Simulation summary

Q: What does harmonic transition-state theory on optB88-vdW//rev-vdW-DF2 give for cyclo[CH2CH2CH2CH2CH2CH2]* + * → cyclo[CH2CH2CH2CH2CH2CH]* + H* over W(110) (remark: the same calculation in rev-vdW-DF2 missed its lab check on barriers)?
A: The base-10 logarithm of the forward reaction rate constant in s⁻¹ at 200 °C is 5.7, the base-10 logarithm of the forward reaction rate constant in s⁻¹ at 300 °C is 6.8, the base-10 logarithm of the forward reaction rate constant in s⁻¹ at 400 °C is 7.7, the log10 of the backward rate constant in site⁻¹ s⁻¹ at 300 °C and unit coverages is 4.5 and the log₁₀ of the surface reaction probability per collision from the gas phase at 300 °C is -2.1.

Task: estimate the transition-state theory on r²SCAN+rVV10 result for the reaction [C6H5N]H* + MoCp2H2 → [C6H5N]MoH(C5H5)2* + H2 (MoCp2H2 = bis(cyclopentadienyl)dihydridomolybdenum) at a full inhibitor layer of aniline (bound by aniline → C6H6N* + ½ H2; 4.5 per nm²), less one molecule per cell, on bare TiN(100) surface (in-plane cell area 1.78 nm², pressure of the gas 10 Pa) (remark: not checked against measurements; a higher saddle may lie on the way; a spectator ligand has slipped on or left its metal; an unconfirmed saddle; other bonds change too; with estimated vibrations).
Answer: base-10 logarithm of the reverse rate coefficient in s⁻¹ at 250 °C -5.2

Task: estimate the HSE06 + Boltzmann transport with a constant mean free path result for Ca2Pt2Ge [C2/c] (r2SCAN-optimized geometry with lattice parameters b < c < a) (remark: not checked against measurements).
Answer: transverse ordinary magnetoresistance Δρ/ρ0 (three-axis mean, B × mean free path = 100 T·nm) 2.0 %, transverse ordinary magnetoresistance Δρ/ρ0 (three-axis mean, B × mean free path = 1000 T·nm) 55 %, orbital LMR at B × MFP = 100 T nm (mean of three axes) 1.3 % and orbital LMR at B × MFP = 1000 T nm (mean of three axes) 32 %

Q: What does r²SCAN+rVV10 give for polar orthorhombic (Pca21) HfO2 with Y on 3.12% of the cation sites and Ta on 3.12% of the cation sites (stress-free, one quasi-random Hf30YTaO64 cell)?
A: The mean Born effective charge on Y atoms is 4.01 e, the mean Born effective charge on Hf atoms is 5.21 e, the mean Born effective charge on Ta atoms is 6.19 e and the mean Born effective charge on O atoms is -2.60 e.

Task: estimate the PBE0-D3(BJ)//ωB97X-D3(BJ) result for the gas-phase dissociative ionization e⁻ + Ir(OH)3 → Ir(OH)2 + OH⁺ + 2 e⁻ (remark: not checked against measurements; a ground state's spin is unsure).
Answer: thermochemical threshold at 0 K 16.20 eV

Task: estimate the r²SCAN ΔSCF result for C on As's site next to a vacancy of As in zinc-blende GaAs [F-43m] (charge 0, atom: C with 4 Ga at 1.98 to 2.07 Å, part of the defect) (remark: such values missed their lab check; one k-point can split like atoms by about 0.3 eV).
Answer: C 1s core-level shift with respect to C_As in the -1 charge state 0.36 eV, initial-state C 1s binding-energy shift with respect to the C_As defect with charge -1 0.35 eV and final-state contribution to the C 1s core-level shift relative to C on the As site in charge state -1 0.01 eV

Task: estimate the r²SCAN+rVV10 result for polar orthorhombic (Pca21) ZrO2 with Ti on 6.25% of the cation sites ((111) thin film under +1% epitaxial strain, equal biaxial, one Zr30Ti2O64 SQS supercell, single-domain, Cartesian 1 along the longest lattice vector of the polar cell, 3 along +P with fluorite as the zero of polarization).
Answer: piezoelectric tensor component e33 at fixed internal coordinates 0.65 C/m², relaxed-ion minus clamped-ion piezoelectric constant e33 -2.72 C/m² and C33 at fixed internal atomic coordinates 421 GPa

Task: estimate the rev-vdW-DF2 result for the bond scission of adsorbed Mo(CH2CHCHCH2)2 that gives Mo(CH2CHCHCH2)(CH2CHCHCH)* and H* on molybdenum (110) (remark: this method puts whole depositions too far uphill).
Answer: reaction energy for separately adsorbed reactants and products -0.42 eV

Q: What does binary-encounter-Bethe (BEB) theory on Hartree-Fock orbitals with an ωB97M-V threshold give for gaseous TiF4(C2H4) (name: (ethylene)tetrafluorotitanium) (remark: not checked against measurements; Hartree-Fock's electronic state may differ from DFT's)?
A: The ionization rate constant Kiz for Maxwellian electrons at Te = 2 eV is 6.8e-17 m³/s, the ionization rate constant Kiz for Maxwellian electrons at Te = 3 eV is 7.4e-16 m³/s, the ionization rate constant Kiz for Maxwellian electrons at Te = 5 eV is 6.7e-15 m³/s and the ionization rate constant Kiz for Maxwellian electrons at Te = 10 eV is 4.8e-14 m³/s.

Task: estimate the DFT (r2SCAN) result for a Na interstitial defect in InGaZnO4 [P2/m] (ordered cations, minimum-energy point on the diffusion path) (remark: a rival form or path lies close; not checked against measurements).
Answer: minimum principal component of the elastic dipole tensor, charge state +1, Fermi level at the valence band maximum (positive for expansion) 9.2 eV, intermediate principal value of the elastic dipole tensor (positive = expansive) for charge state +1, Fermi level at the VBM 10.6 eV and P1 in the +1 charge state for EF = Ev (elastic dipole principal values ordered P1 ≥ P2 ≥ P3, positive for dilatation of the crystal) 13.7 eV

Q: What does PBE0-D3(BJ)//ωB97X-D3(BJ) give for the gas-phase dissociative electron attachment e⁻ + TiF4(NMe3) → TiF3(NMe3)⁻ + F (remark: not checked against measurements; a ground state's spin is unsure)?
A: The thermochemical threshold at 0 K is 5.45 eV.

Task: estimate the ωB97X-D3(BJ) result for the gas-phase abstraction Ru(cymene)(chd) + H → Ru(cyclo[CH2CHCHCHCHCH])(cymene) + H2 (chd: 1,3-cyclohexadiene, cymene: p-cymene).
Answer: doublet TS entropy relative to isolated reactants (T = 298 K, p = 1 bar) -101.3 J/(mol K) and ZPE(TS) − ΣZPE(isolated reactants) for the doublet path -6.5 kJ/mol

Task: estimate the PBEsol on rescaled r²SCAN geometries (VASP) result for interstitial Na atom at an intrinsic stacking fault (ISF) on (111) in Ge [Fd-3m] (q = +1, with respect to the lowest-energy site in the bulk) (remark: not checked against measurements).
Answer: E_seg (1.6 Å from the fault midplane, coordinated by 6 Ge) -0.524 eV

Q: What does DFT (r2SCAN) give for an O atom (bonded to 1 In and 2 Zn; 3.86 Å from the defect) at an O vacancy holding two H (charge 0; as two H on metals; the missing O was bonded to 3 In; nearest metals In at 2.0 Å, In at 2.4 Å, In at 2.5 Å, In at 2.6 Å and In at 3.1 Å) in amorphous In-Ga-Zn oxide (In:Ga:Zn = 5:1:6) (remark: such values missed their lab check; a learned potential made the glass; includes a lasting rearrangement of the glass)?
A: The C_Q(¹⁷O) is -3.03 MHz and the asymmetry parameter η of the electric field gradient tensor is 0.81.

Task: estimate the r²SCAN+rVV10 result for AlN (wurtzite), Ca content 16.7% and Si content 16.7% of cation sites ((0001) film, equibiaxial strain +3%, one SQS realization (Al32Ca8Si8N48), single polarization domain) (remark: not checked against measurements).
Answer: elastic tensor component C11 265 GPa, elastic tensor component C12 95 GPa, elastic tensor component C13 97 GPa, elastic tensor component C33 249 GPa and elastic tensor component C44 103 GPa

Q: What does PBEsol on HSE06 geometries give for an O interstitial defect complexed with a F interstitial defect in c-Si (charge 0, spin 1/2, about Cs symmetry, nucleus: O with 2 Si at 1.61 to 1.65 Å, part of the defect, 3.42 Å from the atom with the most spin) (remark: this charge is never the stable one)?
A: The isotropic ¹⁷O HFCC is -1.86 MHz, the ¹⁷O dipolar hyperfine coupling T (A∥ = a_iso + 2T) is -0.36 MHz, the CQ(¹⁷O) is -4.00 MHz and the Voronoi spin population of the atom is 0.005 electrons.

Q: What does r²SCAN-D4/SMD//B3LYP-D4 give for the aqueous cleavage of the Ge-S bond of Ge(OH)3-SGeH3 (a cluster model of sulfur-passivated germanium) by water (3 further explicit waters, in pure water, an alternative to the lowest path found, associative path) (remark: this method missed its lab check)?
A: The Gibbs free energy barrier at 25 °C (largest rise from the reactants or any preceding minimum) is 76.5 kJ/mol.

Q: What does r²SCAN + T-matrix give for substitutional I on the C site in 4H-SiC (4H, C(h) site, q = +3) (remark: not checked against measurements; the defect's scattering is probably a little low; a weak resonance can come from the cell's size)?
A: The frequency of resonant phonon scattering is 4.0 THz.

Task: estimate the transition-state theory on optB88-vdW//r²SCAN+rVV10 result for the reaction O-H* + Hf(NMe2)4 → O-Hf(NMe2)3* + HNMe2 (Hf(NMe2)4 = tetrakis(dimethylamido)hafnium) at a full inhibitor layer of pyrrole (bound by pyrrole + OH* → C4H4N* + H2O; 3.3 per nm²), less one molecule per cell, on amorphous HfO2 with 6.7 OH/nm² (in-plane cell area 1.19 nm², pressure of the gas 10 Pa) (remark: not checked against measurements; one patch of a glass that a learned potential made; with estimated vibrations).
Answer: EA (Arrhenius) for volatile product desorption at 250 °C 1.25 eV and log10 of the desorption rate constant of the gaseous product in s⁻¹ at 250 °C 7.2

Q: What does r²SCAN+rVV10 give for (Mg_Al, O_N) defect pair at the 180° domain wall parallel to (10-10) in hexagonal wurtzite AlN (zigzag-type IDB*, q = 0, defect coordinates (0.333, 0.667, 0) and (-0.333, 0.333, 0) referred to the non-polar parent structure, defect coverage of one per 93 Å² of wall, planar wall displacement) (remark: not checked against measurements)?
A: The highest overall energy barrier for domain-wall motion past the defect in the easier direction is 3.317 eV, the overall barrier to wall passage through the defect, higher-barrier direction is 3.339 eV and the domain-wall motion barrier without the defect, for the same wall area is 3.109 eV.

Task: estimate the non-spin-polarized r²SCAN+rVV10//rev-vdW-DF2 result for the reaction TiBr2* + H* → TiBr* + HBr* on C49-TiSi2(021) (remark: the same calculation in rev-vdW-DF2 missed its lab check; these minima needn't be the lowest).
Answer: forward energy barrier measured from the nearest reactant-side minimum along the reaction path 1.196 eV and reverse activation energy relative to the adjacent product-side local minimum 0.057 eV

Q: What does DFT (r2SCAN) give for an In atom (neighbours O at 2.09, 2.11, 2.13, 2.16 and 2.27 Å; nearest metal Ga at 2.94 Å; 3.9 Å from the defect) at an O vacancy (charge +1; the missing O was bonded to 2 Ga and 1 Zn; nearest metals Ga at 1.5 Å, Ga at 1.6 Å, Zn at 3.0 Å, Zn at 3.1 Å and Zn at 3.5 Å) in amorphous phase of In-Ga-Zn-O with 1:3:6 cation stoichiometry (remark: not checked against measurements; a learned potential made the glass; this method's Ga and In couplings were 30 to 70% too small in two measured radicals; the isotropic part lacks core polarization; this form is never the stable one in HSE06)?
A: The isotropic ¹¹⁵In HFCC is 147 MHz, the ¹¹⁵In hyperfine coupling tensor principal component (smallest in magnitude) is 144 MHz, the ¹¹⁵In hyperfine interaction along the principal axis of second-strongest coupling is 144 MHz and the A_max(¹¹⁵In) (hyperfine principal value of largest magnitude) is 152 MHz.

Task: estimate the r²SCAN-D4//ωB97X-D3(BJ) result for the gas-phase dissociative ionization e⁻ + AlBr3(py) → AlBr2(py) + Br⁺ + 2 e⁻ (py: pyridine) (remark: not checked against measurements).
Answer: thermochemical threshold at 0 K 16.27 eV

Task: estimate the detailed balance with unit sticking on r²SCAN+rVV10//rev-vdW-DF2 result for Al(acetylacetonate)Cl2/RhAl(110) (Al/Rh-terminated) (acac: acetylacetonate) (remark: the same calculation in rev-vdW-DF2 missed its lab check on binding energies).
Answer: log10 of the rate constant for desorption in s⁻¹ at 200 °C -0.2, log10 of the rate constant for desorption in s⁻¹ at 300 °C 3.4 and log10 of the rate constant for desorption in s⁻¹ at 400 °C 5.9